Computed values

Cu(111) (clean surface), ordered monolayer of the phosphonic acid C6H6F9O3P (R-PO(OH)2 → RPO3H* + ½ H2, R = 1H,1H,2H,2H-perfluorohexyl), 2.6 molecules per nm², 1 per cell by optB88-vdW on rev-vdW-DF2 geometries (remark: not checked against measurements; noisy by about 0.05 eV) => work function of the uncoated surface 5.09 eV
Mo(110) (clean surface), ordered monolayer of the phosphonic acid C8H19O3P (R-PO(OH)2 → RPO3H* + ½ H2, R = octyl), 4.77 molecules per nm², 1 per cell by optB88-vdW on rev-vdW-DF2 geometries (remark: not checked against measurements; noisy by about 0.05 eV) => work function of the uncoated surface 4.85 eV